DFT results

## spinel cobalt gallate
revPBE results
largest atomic spin magnetic moment: 2.616 Bohr magnetons

## In2VCS (P-6m2)
HSEsol results
largest atomic spin magnetic moment: 1.112 Bohr magnetons

## vanadium(III) oxide bromide (VOBr), 2D sheet, strained +1.5% along both in-plane axes
hybrid DFT (HSE06) results
largest atomic spin magnetic moment: 1.887 Bohr magnetons

## tetragonal bismuth iron oxide, at 3 GPa
DFT (r2SCAN) results
largest atomic spin magnetic moment: 3.918 Bohr magnetons
measured: BiFeO3 (R3c) at ambient pressure: ordered moment 3.8 μB (for Fe, approximate)

## spinel cadmium dichromium tetraoxide
rSCAN results
largest atomic spin magnetic moment: 2.907 Bohr magnetons

## iron orthotantalate (FeTaO4) (P21/c)
DFT (PBE) results
largest atomic spin magnetic moment: 3.834 Bohr magnetons
measured: FeTaO4 (P42/mnm): ordered moment 2.96 μB (for Fe, 77 K)

## magnesium iron iridium oxide Mg2FeIrO6 (P21/c)
DFT (r2SCAN) results
largest atomic spin magnetic moment: 3.960 Bohr magnetons

## Ti3Nb2Mn7 (P-3m1)
DFT (PBE) results
largest atomic spin magnetic moment: 0.720 Bohr magnetons